Computed values

Crystal; Symmetry; Case; Method; Remark; Result
wurtzite AlN; P63mc; Au on Al's site, charge +1, 3 unpaired electrons, no free-carrier scattering, 1e20 defects/cm³, averaged over directions; PBEsol (partly with r2SCAN force constants) + T-matrix and Boltzmann transport; "the same calculation in r2SCAN missed its lab check on dopants that give free carriers; the defect's scattering is probably a little low; leaves out scattering by the defect's spin or reorientation; from a small supercell, whose images affect the defect strongly"; "κ_L at 200 K 130 W m-1 K-1; κ_L at 400 K 89.9 W m-1 K-1; κ_L at 600 K 67.2 W m-1 K-1"
gas-phase ligand-exchange reaction In(CH₃)₃ + SiH₂Cl₂ → In(CH₃)₂Cl + SiH₂ClCH₃; -; -; ωB97X-D3(BJ); -; "298 K reaction entropy at 1 bar -5.6 J/(mol K); ΔZPE_rxn 4.5 kJ/mol"
the gas-phase reaction Ti(tBu)(NMe2)3 → TiH(NMe2)3 + Me2C=CH2; -; -; ωB97M-V//PBE0-D3(BJ); not checked against measurements; "single-step barrier height in enthalpy at 298 K 153.5 kJ/mol; Gibbs activation energy of the one-step reaction at 298 K and 1 bar 155 kJ/mol; Gibbs activation energy of the one-step reaction at 500 K and 1 bar 156 kJ/mol; Gibbs activation energy of the one-step reaction at 700 K and 1 bar 157 kJ/mol"
gaseous Ta(CH3)3Cl2; -; -; PBE0-D3(BJ); -; "permanent dipole moment 0.04 D; E_HOMO -8.26 eV; computed HOMO-LUMO gap 5.89 eV; ZPVE 283.5 kJ/mol; S_m° (T = 298 K) 432 J/(mol K)"
interfacial O in the Ir(111)/Si₃N₄(0001) coincidence interface (beta polymorph of Si₃N₄); -; interfacial solute density of one atom per 1.60 nm², 25:3 surface cells in coincidence at 30°, Si₃N₄ side strained by 3.2% and 3.2%; GGA-PBEsol; "not checked against measurements; an idealized interface, with no sites tried inside the Si3N4"; segregation energy at the preferred site with respect to the substitutional position in bulk Ir (negative = exothermic) -3.84 eV
rutile (TiO₂); -; Hᵢ–Hᵢ complex, charge +1, spin 1/2, about C1 symmetry, nucleus: Ti with 6 O at 1.87 to 2.03 Å, 2.87 Å from the atom with the most spin; PBEsol on HSE06 geometries; "hardly checked against measurements for such a metal; this charge is never the stable one; much of the isotropic part may be the PAW potential's error; the orbital term is left out, and may be large"; ⁴⁷Ti isotropic hyperfine coupling constant 3.48 MHz
interstitial Cu in a-SiOₓ with stoichiometry parameter x = 1.5; -; charge state q = 0, lowest-energy site per supercell, averaged over supercells; r²SCAN; the glass is a bond-switching model; total magnetic moment 1 Bohr magnetons
H-terminated Ru(0001) with one H atom in every fcc hollow; -; reaction HfCp(NMe2)3 → Hf(NMe2)3* + C5H5* (HfCp(NMe2)3 = (cyclopentadienyl)tris(dimethylamido)hafnium), A = 1.01 nm² per cell; RPBE//r2SCAN+rVV10; "r2SCAN+rVV10 missed its lab check on barriers; crowded by its periodic images"; saddle-point energy relative to the isolated reactants 3.53 eV
In-Ga-Zn oxide (amorphous, 1:4:1 metal atomic ratio); -; "Ga atom (neighbours O at 1.82, 1.84 and 1.85 Å; nearest metal Zn at 3.04 Å; 1.84 Å from the defect) with the most spin in its sphere at an O vacancy (charge +1; the missing O was bonded to 3 Ga; nearest metals Ga at 1.8 Å, Ga at 2.0 Å, Ga at 2.2 Å, Zn at 2.9 Å and Ga at 2.9 Å)"; HSE06 on r2SCAN geometries; "not checked against measurements; a learned potential made the glass; it may ionize in a larger cell; this method's Ga and In couplings were 30 to 70% too small in two measured radicals; the isotropic part lacks core polarization; this form is never the stable one in HSE06"; "⁶⁹Ga isotropic HFC constant 2035 MHz; principal hyperfine parameter A_ii(⁶⁹Ga), smallest by absolute value 1971 MHz; principal value of A(⁶⁹Ga) with the second-largest magnitude 1972 MHz; largest-magnitude principal component of the gallium-69 hyperfine interaction 2161 MHz"
amorphous SiO₂ after drying, with exposed, strained Si and a free OH coverage of 1.4 per nm²; -; reaction Ge2H6 → GeH2(GeH3)* + H* (opening one of the surface's Si-O bonds), A = 1.45 nm² per cell; rev-vdW-DF2//r2SCAN+rVV10; "not checked against measurements; one patch of a glass that a learned potential made; the slab has a lower form"; energy of the adsorbed products relative to the separated reactants -0.95 eV
MgO (magnesium oxide); -; Ptᵢ defect; HSE; -; "shortest Pt–O bond length, q = +2 1.93 Å; shortest Pt–O bond length, q = +1 1.95 Å; shortest Pt–O bond length, q = 0 1.95 Å"
amorphous gallium-zinc oxide (1:5 Ga:Zn); -; Zn atom (bonded to 4 O at 1.89 to 2.13 Å) (the lower in coupling of 2 such), quenched sample no. 1, free of defects; HSE06 on r2SCAN geometries; "such values missed their lab check; a learned potential made the glass"; ⁶⁷Zn NQCC (C_Q) 28.3 MHz
GaAs (gallium arsenide); -; V_Ga–V_As complex, charge +1, spin 1/2, about Cs symmetry, nucleus: As with 4 Ga at 2.45 to 2.47 Å, 4.06 Å from the atom with the most spin; r2SCAN on HSE06 geometries; "sensitive to the k-mesh; rough, as it's sensitive to the k-mesh"; ⁷⁵As nuclear quadrupole coupling constant 9.36 MHz
alpha-Si3N4; P31c; interstitial B; r²SCAN; "the spin is unsure; a lower state may be missing"; m_loc(B), q = -2, PAW-sphere projection 0.01 Bohr magnetons
surface-bound SiI₃N(CH₃)₂ on silicon-terminated Mo₃Si(110); -; -; rev-vdW-DF2; an adsorbate has partly split; "ΔE_ZPE upon adsorption 0.01 eV; net Bader charge of the adsorbate -0.84 e; ΔΦ (after minus before adsorption) at one adsorbate per 1.35 nm² 0.00 eV; highest unscaled harmonic adsorbate frequency ω_max 3069 1/cm"
bare W(110); -; "(cyclopentadienyl)tris(dimethylamido)hafnium adsorbed on a full inhibitor layer of butanethiol (bound by BuSH → C4H9* + S* + ½ H2; 2.7 per nm²), 1.48 nm² cell"; r2SCAN+rVV10; not checked against measurements; molecular adsorption energy, E(surface + molecule) − E(surface) − E(molecule) -0.92 eV